Computed values

r²SCAN run on Hf6C (P-31m), (11-21) facet finished: surface energy = 2.13 J/m2
r²SCAN run on IrFe3 (Fm-3m), (2 1 1) facet finished: surface energy = 2.70 J/m2